orthorhombic V2FeGa (Ama2, No. 40) by MACE-MPA-0 (machine-learned potential) (remark: without LO-TO splitting) => maximum zone-center phonon frequency (no LO-TO splitting) 229 cm-1
monoclinic Ni3Co7 (C2/m, No. 12) by SOGGA11 (remark: doubtful: it includes the strain energy of another functional's geometry) => E_form 0.05 eV atom⁻¹
Zr5Al2C2N (R-3m) by r²SCAN+rVV10 (remark: doubtful: it includes the strain energy of another functional's geometry) => E_form -1.05 eV atom⁻¹
orthorhombic Li3VSe4 (Imm2, No. 44) by BEEF-vdW => average DOS within approximately ±0.4 eV of the Fermi level 0.207 states/eV per atom, spin polarization near the Fermi level -11.39 %, maximum spin magnetic moment on a single atom 0.609 μB
TiMnIrPt (Pmmm) by DFT-PBEsol => mean atomic volume 13.8 Å3/atom
cubic KYbBr3 (Pm-3m, No. 221), +0.75% biaxial strain parallel to (111) by DFT-r2SCAN (remark: doubtful) => directional harmonic mean hole mass ⟨1/m_h*⟩⁻¹ 1.370 m₀
Co3Ga (Pm-3m), -2% biaxial strain in the (001) plane by PBEsol+DMFT => calculated electronic band gap 0.00 eV
tetragonal Na2La2SbCl5 (I4/mmm, No. 139), at p = 1 GPa by r²SCAN+D3(BJ) => mean atomic volume 32.2 Å3/atom
monoclinic C6Br6 (P21/c, No. 14), -0.75% biaxial strain parallel to (100) by HSE06+D3 => calculated E_g (direct) 3.678 eV, directional harmonic mean hole mass ⟨1/m_h*⟩⁻¹ 2.236 m₀, elastic strain energy 0.145 meV/atom, mean in-plane stress (negative in compression) -0.090 GPa
rhombohedral AgIn2F7 (R-3m, No. 166) by DFT-HSE06 (remark: doubtful: two programs disagree under PBEsol) => calculated electronic band gap 2.88 eV
trigonal Pd2AuAgSn4 (P-3m1, No. 164), ε_[0001] = +1.5%, uniaxial by OFR2 => average DOS within approximately ±0.2 eV of the Fermi level 0.354 states/eV per atom, longitudinal stress in uniaxial tension (+) or compression (−) 1.361 GPa
tetragonal IrNiP (P4/nmm, No. 129) by DFT-r2SCAN => lowest Γ-point phonon frequency excluding acoustic modes (imaginary reported as negative) 41.29 cm-1